Calculated properties

| compound | space group | experiment | theory | result |
|---|---|---|---|---|
| MgPt₂ | Fd-3m, No. 227 | - | r2SCAN meta-GGA | volumetric mass density 13.33 g cm⁻³; formation energy ΔE_cp relative to the most competing phases 142 meV atom⁻¹; cohesive energy per atom 4.94 eV per atom; density of states at the Fermi level 0.65 per eV per atom |
| MgGa₂SiN₄ | Pmn2₁, No. 31 | - | r2SCAN+rVV10 | volumetric mass density 4.71 g cm⁻³; formation energy ΔE_cp relative to the most competing phases 6 meV atom⁻¹; cohesive energy per atom 5.05 eV per atom |
| samarium orthoantimonate | P-1, No. 2 | - | r2SCANh | volumetric mass density 7.22 g cm⁻³; formation energy ΔE_cp relative to the most competing phases -65 meV atom⁻¹ |
| Sc6Se5 | R3m | - | r2SCAN meta-GGA | volumetric mass density 4.70 g cm⁻³; formation energy ΔE_cp relative to the most competing phases 57 meV atom⁻¹; cohesive energy per atom 4.96 eV per atom; density of states at the Fermi level 0.68 per eV per atom |
| Pb₂OSe | P2₁/m, No. 11 | - | r2SCAN meta-GGA | volumetric mass density 8.05 g cm⁻³; formation energy ΔE_cp relative to the most competing phases 59 meV atom⁻¹; cohesive energy per atom 3.65 eV per atom |
| Ti₆ON | P-31c, No. 163 | - | r2SCAN meta-GGA | volumetric mass density 4.82 g cm⁻³; formation energy ΔE_cp relative to the most competing phases 15 meV atom⁻¹; cohesive energy per atom 5.77 eV per atom; density of states at the Fermi level 0.71 per eV per atom |
| Fe₄CoAl₅ | P4/mmm, No. 123 | - | r2SCAN meta-GGA | volumetric mass density 5.63 g cm⁻³; formation energy ΔE_cp relative to the most competing phases 15 meV atom⁻¹; cohesive energy per atom 4.42 eV per atom; density of states at the Fermi level 0.22 per eV per atom |
| MgHg2Te3 | Cc | - | r2SCAN meta-GGA | volumetric mass density 6.42 g cm⁻³; formation energy ΔE_cp relative to the most competing phases 13 meV atom⁻¹; cohesive energy per atom 2.05 eV per atom |
| Li₄Sn₅O₁₂ | C2/c, No. 15 | - | r2SCAN+U | volumetric mass density 5.38 g cm⁻³; formation energy ΔE_cp relative to the most competing phases 35 meV atom⁻¹ |
| ReNi₂ | Immm, No. 71 | - | r2SCAN meta-GGA | volumetric mass density 14.30 g cm⁻³; formation energy ΔE_cp relative to the most competing phases 61 meV atom⁻¹; cohesive energy per atom 5.54 eV per atom; density of states at the Fermi level 0.41 per eV per atom |
| RhBi₂ | P-1, No. 2 | RhBi2 (α, P21/c): density = 11.86 g/cm³ (pycnometric) | r2SCAN+D4 | volumetric mass density 11.28 g cm⁻³; formation energy ΔE_cp relative to the most competing phases 21 meV atom⁻¹; density of states at the Fermi level 0.17 per eV per atom |
| Ra₃SbO | Pm-3m, No. 221 | - | r2SCAN+rVV10 | volumetric mass density 7.92 g cm⁻³; formation energy ΔE_cp relative to the most competing phases 88 meV atom⁻¹; cohesive energy per atom 3.72 eV per atom; density of states at the Fermi level 0.50 per eV per atom |
| DyICl2 | Cmcm | - | r2SCAN+rVV10 | volumetric mass density 5.42 g cm⁻³; formation energy ΔE_cp relative to the most competing phases 36 meV atom⁻¹ |
| NbWSe4 | Pmmn | - | rev-vdW-DF2 | volumetric mass density 7.73 g cm⁻³; formation energy ΔE_cp relative to the most competing phases 11 meV atom⁻¹; density of states at the Fermi level 0.49 per eV per atom |
| Ba₄Zr₃S₁₀ | I4/mmm, No. 139 | - | r2SCAN+rVV10 | volumetric mass density 4.27 g cm⁻³; formation energy ΔE_cp relative to the most competing phases 13 meV atom⁻¹; cohesive energy per atom 5.57 eV per atom |
| Ti₄GaN₂ | P6₃/mmc, No. 194 | - | r2SCAN meta-GGA | volumetric mass density 5.40 g cm⁻³; formation energy ΔE_cp relative to the most competing phases 59 meV atom⁻¹; cohesive energy per atom 5.79 eV per atom; density of states at the Fermi level 0.38 per eV per atom |
| Ti₄Se | P2/c, No. 13 | - | r2SCAN meta-GGA | volumetric mass density 4.85 g cm⁻³; formation energy ΔE_cp relative to the most competing phases 238 meV atom⁻¹; cohesive energy per atom 4.58 eV per atom; density of states at the Fermi level 0.77 per eV per atom |
| MgZnO₂ | Pmc2₁, No. 26 | - | r2SCAN meta-GGA | volumetric mass density 4.28 g cm⁻³; formation energy ΔE_cp relative to the most competing phases 51 meV atom⁻¹; cohesive energy per atom 4.47 eV per atom |
| Cd₂PbSiP₄ | I-4, No. 82 | - | r2SCAN meta-GGA | volumetric mass density 5.04 g cm⁻³; formation energy ΔE_cp relative to the most competing phases 88 meV atom⁻¹ |
| FeAg | P4/mmm | - | r2SCAN meta-GGA | volumetric mass density 9.10 g cm⁻³; formation energy ΔE_cp relative to the most competing phases 394 meV atom⁻¹; cohesive energy per atom 3.37 eV per atom; density of states at the Fermi level 0.54 per eV per atom |
| NiTiO3 | R3c | NiTiO3 (R-3): density = 5.08 g/cm³ | r2SCAN+U | volumetric mass density 5.08 g cm⁻³; formation energy ΔE_cp relative to the most competing phases 10 meV atom⁻¹ |
| potassium lanthanum sulfide | R-3m, No. 166 | - | r2SCAN+rVV10 | volumetric mass density 3.51 g cm⁻³; formation energy ΔE_cp relative to the most competing phases -108 meV atom⁻¹; cohesive energy per atom 5.03 eV per atom |
| Pb₃CdSe₄ | R-3m, No. 166 | - | r2SCAN+rVV10 | volumetric mass density 8.00 g cm⁻³; formation energy ΔE_cp relative to the most competing phases 24 meV atom⁻¹; cohesive energy per atom 3.34 eV per atom |
| ZnGa₂SnP₄ | I-42m, No. 121 | - | r2SCAN meta-GGA | volumetric mass density 4.34 g cm⁻³; formation energy ΔE_cp relative to the most competing phases 7 meV atom⁻¹; cohesive energy per atom 3.39 eV per atom |